First-principles data

optB86b-vdW on r2SCAN geometries gives vacancy-mediated migration of Os in intermetallic PtAl2 in Fm-3m (on Al's site, paired with a vacancy of Al) (remark: not checked against measurements) a solute–vacancy binding energy (positive = attractive) of 0.87 eV. harmonic transition-state theory on RPBE//rev-vdW-DF2 gives the reaction AlH(Me-amd)* → Al(Me-amd)* + H* on Al/Cu-terminated η2-CuAl(001) (axes b < c < a) (Me-amd: N,N'-dimethylacetamidinate) (remark: the barrier may be too low, as DFT didn't follow the whole path) a log10 of the rate constant of the forward reaction in s⁻¹ at 200 °C of 3.2, a log10 of the rate constant of the forward reaction in s⁻¹ at 300 °C of 5.3, a log10 of the rate constant of the forward reaction in s⁻¹ at 400 °C of 6.7 and a log₁₀(k_−1/s⁻¹), reverse step, per site with θ = 1 for each reacting adsorbate, T = 300 °C of 11.7.